[r2SCAN] (131) orthorhombic intermetallic Fe3Ni2Pd surface (Cmmm), Fe3Ni2Pd-terminated, with Fe3Ni2Pd beneath: work function φ = 4.8 eV
[r2SCAN] (111) cubic intermetallic ErNi4Au surface (F-43m), Au-terminated, with Ni beneath: work function φ = 4.9 eV
[r2SCAN] orthorhombic titanium manganese ruthenium silicide (Ti3Mn2RuSi3) (Amm2), (131) surface, terminated by 2 Si, with 2 Ti beneath: work function φ = 4.5 eV
[r2SCAN] tetragonal nickel germanide (Ni8Ge) (I4/mmm), (110) surface, terminated by 3 Ni, with 3 Ni beneath: work function φ = 4.9 eV
[r2SCAN] (001) monoclinic intermetallic Ba3Mg7In4 surface (C2/m), Mg-terminated, with Mg and BaIn beneath: work function φ = 3.0 eV
[r2SCAN] (001) tetragonal intermetallic Rh2CrSn surface (I4/mmm), terminated by 2 Rh, with CrSn beneath: work function φ = 4.6 eV
[r2SCAN] (112) monoclinic intermetallic Nb4RhPt3 surface (C2/m), Nb4RhPt3-terminated, with Nb4RhPt3 beneath: work function φ = 4.7 eV
[r2SCAN] (010) monoclinic Cu3Co(PO4)4 surface (Pm), terminated by 0.5 O (out of 2 O), with 2 O, Cu2P2O4, 2 O, 2 O and CuCoP2O4 beneath: work function φ = 7.8 eV
[r2SCAN] (10-10) hexagonal intermetallic Ba3Al5 surface (P6_3/mmc), terminated by half a layer of Ba, with 2 Al beneath: work function φ = 2.5 eV
[r2SCAN] (130) orthorhombic Sc4GeS2 surface (Cmcm), ScGe-terminated, with 2 Sc beneath: work function φ = 3.5 eV
[r2SCAN] (101) orthorhombic intermetallic Y6Co2Ga surface (Immm), YCo-terminated, with 2 Y beneath: work function φ = 3.4 eV
[r2SCAN] rhombohedral plutonium sulfide (PuS) (R-3m), (01-12) surface, PuS-terminated, with PuS beneath: work function φ = 2.3 eV
[r2SCAN] CoPd3 (P4/mmm), (100) surface, ending in 2 Pd over CoPd: work function φ = 4.5 eV
[r2SCAN] (001) orthorhombic intermetallic SrPdIn2 surface (Cmcm), In-terminated, with In beneath: work function φ = 4.1 eV
[r2SCAN] V6GaSi (Pm-3), (100) surface, ending in V over V2Si: work function φ = 3.6 eV
[r2SCAN] monoclinic magnesium niobium oxide (MgNb3O8) (Cm), (40-1) surface, terminated by 1.5 O (out of 2 O), with Nb beneath: work function φ = 3.9 eV